Computed values

## polar o-phase (Pca21) Hf₀.₅Zr₀.₅O₂ (100) film with 8 layers of metal ions and vacuum on both sides, polar axis c, Hf and Zr in alternate planes, with 2 H2O taken up on each face per 26 Å² cell
r²SCAN+rVV10 results
remark: not checked against measurements; sensitive to the arrangement of H
vacuum level on the side the polarization points toward minus that on the opposite side: -0.43 eV
ionization energy shift with respect to the bare film (referenced to the bulk band edge, average of both faces): -1.65 eV

## a free-standing (111) film of 5 cation layers cut from polar orthorhombic (Pca21) ZrO2, polar axis c, with 1 × (F⁻ added on the positive face and H⁺ added on the negative face) per 46 Å² cell
r²SCAN on r²SCAN+rVV10 geometries results
remark: not checked against measurements; sensitive to the arrangement of H
vacuum level on the side the polarization points toward minus that on the opposite side: 1.13 eV

## polar o-phase (Pca21) HfO₂ (101) film with 8 layers of metal ions and vacuum on both sides, polar axis c, with 2 H2O taken up on each face and 1 × (H⁺ taken off on the positive face and H⁺ added on the negative face) per 36 Å² cell
r²SCAN+rVV10 results
remark: not checked against measurements; sensitive to the arrangement of H
vacuum level on the side the polarization points toward minus that on the opposite side: 1.46 eV
ionization energy shift with respect to the bare film (referenced to the bulk band edge, average of both faces): -0.57 eV

## free-standing wurtzite (P6_3mc) AlN(0001) slab with 3 cation layers, 2×2 cell, with 3 × (F⁻ added on the positive face and H⁺ added on the negative face) per 33 Å² cell
LDA on r²SCAN+rVV10 geometries results
remark: not checked against measurements; sensitive to the arrangement of H
vacuum level on the side the polarization points toward minus that on the opposite side: 4.63 eV